TiNbPdZn (P4mm), (110) surface, 7.9 Å film / MVS / density of states within about 0.2 eV of the Fermi level 0.717 states/eV per atom
Ni8Cu3 intermetallic (C2/m), (100) slab, 3.8 Å film / HSE06 (remark: doubtful) / work function 4.2 eV
In3GaS4Te2 (Cm), N atom occupying a S lattice site (NS) (site 4 of 4), 1 in 12 / r2SCAN / lattice constant a 13.74 Å / lattice constant b 3.968 Å / lattice constant c 11.92 Å / mean distance from the doped site to its 2 nearest neighbours 1.894 Å / change in volume per atom -1.431 %
Ir2Cu2SO5 (Cm) / r2SCAN / formation energy -0.6 eV per atom
HfZr2Ga2 (P4/mbm), (100) surface, 3.6 Å film / PBEsol / work function 3.9 eV
lanthanum gallium germanide La3Ga2Ge4, (001)-oriented slab, about 8 Å thick (on the ordered crystal's own axes), with Zn for the outermost Ga / optB88-vdW / work function 3.8 eV
calcium rhodium antimonide CaRhSb2 (R3m), (11-20) slab, 6.4 Å film / PET-OMat-S (machine-learned potential) / surface energy 0.6 J/m²
MnFe3PtNi3 (Imm2) / HSE06 (remark: doubtful: the cell isn't fully relaxed) / density of states within about 0.4 eV of the Fermi level 0.293 states/eV per atom / spin polarisation near the Fermi level -23.36 % / largest spin moment on one atom 4.092 μB
lanthanum platinum phosphide La2Pt8P (Cm), neutral La-on-Pt antisite defect (LaPt) (site 2 of 5), 33-atom cell, from the pure elements / PET-MAD-S 1.6 (machine-learned potential) / formation energy 2.3 eV
B5N4As (Imm2) / SOGGA / density of states within about 0.4 eV of the Fermi level 0.038 states/eV per atom
In3Ga2PAs4(010) surface (Cm), 4.2 Å film / r2SCAN / ionization potential 5.4 eV
cesium gold selenide CsAuSe3 (C2/c), (100) slab, 9.1 Å film / HISS / ionization potential 5.5 eV
CoAs2O6 (P-31m) / HISS (remark: not the ground state) / net magnetic moment 0.3 μB per atom
tin sesquiselenide (R-3m), nanosheet, 1 layer / rVV10 / cleavage energy 0.5 J/m²
Au5AgGa intermetallic (P4/mmm), Al atom occupying a Ga lattice site (AlGa), 1 in 4 / PBEsol / substitution energy -0.6 eV
Au2Ag5Zn4 (C2/m) / TASK / density of states within about 0.4 eV of the Fermi level 0.208 states/eV per atom
Ca4PdAu2Ag intermetallic (R-3m), (11-20) slab, 12.6 Å film / HSE06 (remark: doubtful: it includes the strain energy of another functional's geometry) / surface energy 0.6 J/m²
CaSn2 intermetallic (R-3m), In atom occupying a Sn lattice site (InSn) (6-fold site), 6.25% In / r2SCAN / lattice constant a 4.500 Å / lattice constant c 31.56 Å / mean distance from the doped site to its 6 nearest neighbours 3.020 Å / change in volume per atom -0.306 %
zinc molybdate(001) surface (P2/c), 4.9 Å film / HSE06 / ionization potential 8.9 eV
barium nickel phosphide Ba2NiP (R3m), neutral Ni-on-P antisite defect (NiP), 28-atom cell, from the pure elements / PBEsol / formation energy 2.7 eV
Sn2PtSe2S4 (Cm) / vdW-DF-cx (remark: doubtful: it includes the strain energy of another functional's geometry) / formation energy -0.5 eV per atom
zirconium niobium tungsten carbide Zr2Nb2WC5 (Cm) / vdW-DF3-opt1 / density of states within about 0.4 eV of the Fermi level 0.314 states/eV per atom
Ga3AlN3As (Pm) / r²SCAN+D4 / density of states within about 0.4 eV of the Fermi level 0.039 states/eV per atom
Hf5C3Sn2 (P-1), neutral C vacancy (site 1 of 2), 30-atom cell, from the pure elements / r²SCAN+D3(BJ)+SOC (remark: doubtful: it includes the strain energy of another functional's geometry) / formation energy 3.6 eV
Mg3Y2Lu2Co2 intermetallic (P2/m) / r2SCAN / density of states within about 0.4 eV of the Fermi level 0.802 states/eV per atom / energy of mixing from Mg3Y4Co2 and Mg3Lu4Co2 in the P2/m structure 9.949 meV/atom
ordered ZrIn0.5Al0.5(100) surface (I-4m2), 4.1 Å film / HSE06 / work function 3.7 eV
Zr3Nb4N7 (Cm), neutral Zr vacancy (site 2 of 3), 42-atom cell, from the pure elements / HSE06 (remark: doubtful: it includes the strain energy of another functional's geometry) / formation energy 2.5 eV
ordered ZnS0.625Se0.375 (R3m) / HSE06 / calculated widest gap near the Fermi level 2.554 eV / calculated gap between filled and empty levels 2.554 eV
Ni3AuPb6 (C2/m) / HSE06 / calculated band gap 0.0 eV
BaAg4Zn4 (I4/m) / r2SCAN / density of states within about 0.2 eV of the Fermi level 0.360 states/eV per atom
cobalt aluminum germanide Co2AlGe2 (C2/m) / PBEsol / volume 13 Å³ per atom
La3RhIn3Sn2 (P-62m), (10-10) surface, 6.6 Å film / r²SCAN+SOC / calculated band gap 0.0 eV